DFT results

InTiTaO6 (Pc) by strained cells' levels (r2SCAN, without spin-orbit coupling) => hole deformation potential 1.6 eV
defect chalcopyrite zinc thiogallate, temperature: 300, carriers: holes, doping: 19 by r²SCAN => hole deformation potential 1.2 eV, electronic dielectric constant supplied to AMSET 5.5, zero-frequency dielectric constant ε(0) given to AMSET 8.6, effective energy of the polar optical phonons 39 meV, longitudinal modulus used as AMSET input 94 GPa